First-principles data

According to DFT-PBEsol, the SrHN (001) surface (space group Cmcm, #63) (t_film = 10.8 Å) has a calculated band gap of 1.3 eV.
At the rMS-RPBEl level, the Nb5Bi (100) surface (space group Cmmm, #65) (t_film = 9.2 Å) shows a calculated band gap of 0.0 eV.